At the r2SCAN+rVV10 level, a neutral Ge atom on Si's site in clean Si(001)-2×1, strained by +3.0% in its plane (2.51 nm² cell) shows an average bond length between a Ge atom in the sixth atomic layer and its host neighbors of 2.42 Å and a mean length of the Ge atom's bonds to the host (in the ninth atomic layer) of 2.42 Å.